Simulation summary

monoclinic HfO2 (P21/c), Nb on Hf's site next to a vacancy of O, charge -1, spin 1, on the O site with 4 Hf at a mean 2.20 Å, about C1 symmetry, nucleus: Nb with 6 O at 2.12 to 2.26 Å, part of the defect and with the most spin by DD-PBE0 on HSE06 geometries (remark: transition-metal guests' couplings missed their lab check; much of the isotropic part may be the PAW potential's error; the PAW potential put a test molecule's isotropic part far off; the orbital term is left out, and may be large) -> A_iso(⁹³Nb) -176 MHz
cubic W (Im-3m, no. 229), W-site Pt at an edge dislocation with b ∥ ⟨100⟩, ⟨100⟩(011) slip system, dislocation line along ⟨011⟩, one defect every 8.9 Å along the dislocation by r2SCAN on PBEsol geometries (remark: this method missed its lab check) -> Eb to the dislocation, positive if attractive 2.03 eV
clean (110) surface of GaAs, N atom (in N2, which has no bond to the surface; bonded to N; one of 2 alike) of reacted N2O (split into N2 (with no bond to the surface) and O (on Ga)), surface coverage 0.74 nm⁻² by r2SCAN ΔSCF on r2SCAN+rVV10 geometries (remark: its lab check passed, but had no case like this; other products may be lower; less sure, as electrons probably drifted into a level that the hole pulls down; a charge-transfer final state, so the main line may lie higher) -> N 1s binding energy (referenced to the vacuum level of the adsorbate-free surface, calibrated to one measured line) 406.20 eV
individual Ir atom on the (100) surface of Pd by transition-state theory on PBEsol (remark: the same calculation in r2SCAN+rVV10 missed its lab check on barriers) -> single-path hopping rate in the most favorable direction at 25 °C 1.7e-11 s⁻¹, single-path hopping rate in the most favorable direction at 100 °C 7.7e-07 s⁻¹, single-path hopping rate in the most favorable direction at 250 °C 0.16 s⁻¹, single-path hopping rate in the most favorable direction at 400 °C 140 s⁻¹
additional N atom in a-Ta50Si20N30, in one cell, at the most stable site, with nearby atoms Si 1.72, Ta 2.03, Ta 2.15, Ta 2.16 Å away, without zero-point energy by DFT (r2SCAN) (remark: not checked against measurements; a learned potential made the glass) -> solution energy E_sol at the lowest-energy site (per atom, referenced to N2 gas) -1.13 eV
α-Al2O3(0001) (hydroxylated, bridging OH: 15.3 nm⁻²), band of the O-H stretch of hydrogen-bonded OH bonded to two Al and Hf (the higher in wavenumber of 2 such; one mode per cell) at the reacting site after the step O-H* + Hf(OMe)4 → O-Hf(OMe)3* + MeOH, 1.4 nm² per periodic cell by rev-vdW-DF2 (remark: such values missed their lab check in r2SCAN+rVV10; the product may have lower forms) -> band position (harmonic approximation) 3583 1/cm
non-crystalline SiO2 with 1 mol of OH per 6 mol of Si (simulation cell Si36O75H6), reaction Si-OH + H2S → Si-SH + H2O of one molecule with one Si-OH bond, minimum over the sampled bonds of this type by r2SCAN on r2SCAN+rVV10 geometries (remark: the same calculation in r2SCAN+rVV10 missed its lab check on reaction energies; the glass is a bond-switching model) -> reaction energy E_rxn (w.r.t. the isolated molecule and bare glass, by-product outgassed, negative if downhill) 0.65 eV
HfSi2 (Cmcm), free-standing 1.09 nm thick (001) film, 6 atomic layers, 300 K, current along [100], by projection on atomic spheres by DFT (r2SCAN) -> fraction of the ballistic conductance carried by layer 1 from the top (Hf/Si) 19.1 %, fraction of the ballistic conductance carried by layer 2 from the top (Hf/Si) 14.9 %, fraction of the ballistic conductance carried by layer 3 from the top (Hf/Si) 16.0 %
Br/Rh(111) with 1.3 Br atoms nm⁻² adsorbed on the originally clean surface, 0.75 nm² slab cell by r2SCAN+rVV10 (remark: its electronic state is in doubt; r2SCAN+rVV10's magnetism here may be an artefact) -> ⟨q_Bader⟩ before modification, surface Rh sites taking up 1 added Br -0.05 e, Q_Bader (mean, after modification) of surface Rh bonded to 1 added Br 0.04 e, dbb(Rh–Rh), mean over intact back bonds, before modification, surface Rh bonded to 1 added Br 2.668 Å, mean Rh–Rh back-bond length after modification, intact back bonds of surface Rh bonded to 1 added Br 2.693 Å
AlP:Ge (F-43m, N_Ge = 3.8×10²⁰ cm⁻³, 1.56% of Al sites), periodically repeated neutral impurity with -43m point symmetry, at the pure host's r2SCAN lattice constants by DFT (r2SCAN) (remark: not checked against measurements) -> mean Ge nearest-neighbour bond length 2.388 Å, Ge off-center displacement 0.00 Å, ⟨dNN⟩ of the replaced atom in the pure host 2.372 Å
SiH4 adsorbed on Si-terminated MnP-type RhSi(011) (axes b < a < c) precovered with 4.4 PF3 per nm², 1.58 nm² cell by r2SCAN+rVV10//rev-vdW-DF2 (remark: the same calculation in rev-vdW-DF2 missed its lab check on clean surfaces; an adsorbed state may be short-lived; it may split as it lands; it binds differently on the clean surface) -> change in adsorption energy relative to the clean surface (positive = weaker binding) 0.25 eV
(0001) face of beta-Si3N4 bearing 6.0 fluorine atoms and 6.0 NH per square nanometer, ligand transfer F* + AlCl(CH3)2 → Cl* + AlF(CH3)2, which hands Cl to a top Si atom (originally bonded to 3 N and 1 F), 1.50 nm² slab cell by transition-state theory on rev-vdW-DF2//r2SCAN+rVV10 (remark: r2SCAN+rVV10 missed its lab check on barriers; a higher saddle may lie on the way) -> lg(r/s⁻¹) per free surface site at 150 °C, starting from the gas at a pressure of 1 Torr -9.3, lg(r/s⁻¹) per free surface site at 250 °C, starting from the gas at a pressure of 1 Torr -7.6, lg(r/s⁻¹) per free surface site at 350 °C, starting from the gas at a pressure of 1 Torr -6.4, log10 of the surface reaction rate constant in s⁻¹ at 150 °C, from the adsorbed state -5.0, log10 of the surface reaction rate constant in s⁻¹ at 250 °C, from the adsorbed state -1.7, log10 of the surface reaction rate constant in s⁻¹ at 350 °C, from the adsorbed state 0.4
the sublimation 1/2 Fe2(ptac)4(OEt)2(s) → FeC18F6H25O5(g), molecular crystal, space group P-1, 1 formula unit per primitive cell by r2SCAN+rVV10//rev-vdW-DF2 (remark: the same calculation in rev-vdW-DF2 missed its lab check on differences between like compounds) -> sublimation energy at 0 K without ZPE 184.7 kJ/mol, Δ_subH at 298 K (approximated by static Δ_subE − 2RT) 179.7 kJ/mol
Ga2O3 with an amorphous structure, Ga atom (bonded to 5 O; 3.47 Å from the defect) at interstitial H (charge -1; as a hydroxyl; nearest metals Ga at 2.5 Å, Ga at 2.5 Å, Ga at 2.7 Å, Ga at 2.9 Å and Ga at 3.1 Å) by HSE06 on r2SCAN geometries (remark: such values missed their lab check; a learned potential made the glass; metals trap two of the electrons) -> ⁷¹Ga quadrupole coupling C_Q (eQV_zz/h) 27.9 MHz
hexagonal VSi2 (P6222, no. 180), N diffusing interstitially, parallel to the (001) plane, where diffusion is fastest, p(N2) = 1 bar, dilute limit, compound formation neglected by PBEsol + harmonic transition-state theory on rescaled r2SCAN geometries and vibrations (remark: not checked against measurements) -> log10 P (permeability in atoms/m/s, T = 100 °C) -11.6, log10 P (permeability in atoms/m/s, T = 400 °C) 1.3, log10 P (permeability in atoms/m/s, T = 800 °C) 7.4
hexagonal TiB2 (P6/mmm, no. 191), Sc replacing Ti by RPBE on r2SCAN geometries (remark: not checked against measurements; may not be converged with the cell's size) -> Sc impurity formation energy, referenced to bulk Sc and bulk Ti 0.63 eV